First-principles data

Ba$_{4}$TcO$_{6}$ [P4/mmm] by HSE06 → theoretical E$_{g}$ (direct) 2.59 eV, theoretical fundamental gap including spin–orbit effects 2.43 eV
NaAgAu2Ti2O6 [C2/m] by r2SCAN (remark: no self-trapped carrier was found) → E$_{ST}$ (electron) 0.00 eV
NaInI$_{3}$ [R$\bar{3}$] by r²SCAN+rVV10 → crystal elongation from the Wulff construction 1
Ti$_{9}$Cd$_{2}$Tl$_{2}$Al$_{2}$C$_{5}$ [P3m1] by r²SCAN+rVV10 → enthalpy of formation -0.67 eV per atom
PtSeO$_{3}$ [C2/m] by HSE06+D3 → V/N 14.6 Å³/atom
Nb7Ru6B8 [P6/m] by r2SCAN → density 9.08 g/cm3, energy above the convex hull of competing phases -24 meV per atom, cohesive energy E$_{c}$ 6.97 eV per atom, electronic DOS g(E$_{F}$) 0.39 per eV per atom
La$_{3}$Mg$_{3}$HfTaO$_{12}$ [Ia$\bar{3}$] by r²SCAN, with faces that a learned potential relaxed and DFT didn't → formation energy of a 5 nm nanoparticle from MLIP-relaxed slabs (no DFT relaxation) -3.296 eV per atom
ZnVO$_{3}$ [P$\bar{1}$] by HSE06 → enthalpy of formation -2.17 eV per atom
hcp Cu [P63/mmc], (20-21) surface by r2SCAN → surface energy 1.70 J m⁻² [experimental value: Cu (Fm-3m): mean surface energy 1.67 J/m² (solid-vapour, used for boundary data at 1065 C)]
AgIn$_{8}$GaAl$_{6}$O$_{24}$ [Amm2] by r²SCANh → V/N 11.1 Å³/atom
AgBi$_{12}$Ga$_{11}$O$_{48}$ [Cmmm] by HSE06 → V/N 11.7 Å³/atom
Ti$_{2}$Ga$_{5}$Ge [P4/mmm] by r2SCAN → density 6.94 g/cm3, energy above the convex hull of competing phases 28 meV per atom, cohesive energy E$_{c}$ 3.79 eV per atom, electronic DOS g(E$_{F}$) 0.23 per eV per atom
Cu$_{2}$CdGeTeS$_{3}$ [Cm], (11$\bar{2}$)-oriented surface by r2SCAN → surface energy 0.45 J m⁻²
Ca3Cd2As2S2 [R-3m] by r²SCAN+rVV10 → shear modulus of elasticity 37 GPa, elastic modulus (E) 92 GPa
Zr$_{5}$Te$_{4}$ [I4/m], (110)-oriented surface, slab: large by r2SCAN → r²SCAN adsorption energy of H -0.74 eV, r²SCAN adsorption energy of N -0.63 eV, r²SCAN adsorption energy difference ΔE_H* − ΔE_N* -0.11 eV
CdBeS$_{2}$ [Pna2$_{1}$], (210)-oriented surface by r²SCAN+rVV10 → surface energy 0.63 J m⁻²
Sc$_{2}$W$_{3}$O$_{12}$ [Ia$\bar{3}$d] by r2SCAN → enthalpy of formation -2.74 eV per atom [experimental value: Sc2W3O12 (Pbcn): formation enthalpy -4657 kJ/mol]
Li$_{7}$MgCd$_{4}$AlGe$_{3}$O$_{16}$ [P1] by HSEsol → density 4.64 g/cm3, energy above the convex hull of competing phases 27 meV per atom
Be$_{2}$TaN$_{3}$ [Cmc2$_{1}$] by r2SCAN → r2SCAN electronic dielectric constant 6.16
(N$_{2}$O)(CF$_{4}$)$_{2}$(PF$_{5}$)$_{5}$ [R3m] by r2SCAN → r2SCAN electronic dielectric constant 1.74
Ru$_{2}$NbO$_{6}$ [Pmmn] by r2SCAN → enthalpy of formation -1.78 eV per atom
Sc$_{2}$InSe [P6$_{3}$/mmc] by r2SCAN → density 5.23 g/cm3, energy above the convex hull of competing phases 62 meV per atom, cohesive energy E$_{c}$ 4.38 eV per atom, electronic DOS g(E$_{F}$) 0.61 per eV per atom
Bi$_{4}$O$_{5}$F$_{2}$ [P2$_{1}$], (10$\bar{1}$)-oriented surface by r2SCAN → surface energy 0.14 J m⁻²
CoNb$_{2}$S$_{6}$ [P$\bar{3}$m1] by r²SCAN+rVV10 → V/N 17.9 Å³/atom
MgAs$_{2}$O$_{6}$ [Pbcn] by r2SCAN → hole polaron level above the VBM 2.48 eV, stabilisation energy of the self-trapped hole relative to the delocalised hole 0.91 eV, O-centered hole polaron level depth 2.48 eV
TiNb$_{3}$WOsB$_{4}$ [Pm], (012)-oriented surface by r2SCAN → surface energy 3.05 J m⁻²
GeSbTe$_{2}$I [R$\bar{3}$m] by r²SCAN+rVV10 → shear modulus of elasticity 17 GPa, elastic modulus (E) 42 GPa
La$_{5}$Zn$_{3}$P$_{3}$O$_{5}$Br$_{2}$ [P4/nmm] by r2SCAN → net spin moment 0.00 μB/atom
Pb$_{3}$ZnNb$_{2}$O$_{9}$ [Cm] by the study of doping limits (r²SCAN, against HSE06's band edges) → n-type doping limit below the CBM 1.05 eV, lowest Fermi level attainable by p-type doping, referenced to the VBM 1.39 eV
CdZn(NH2)F3 [Pmn21] by HSE06 → enthalpy of formation -1.48 eV per atom
KSn2I4Br [Cmcm], (130) surface by r2SCAN → surface energy 0.06 J m⁻²
MgNi$_{2}$O$_{3}$ [P4/mmm] by HSE06 → net spin moment 0.00 μB/atom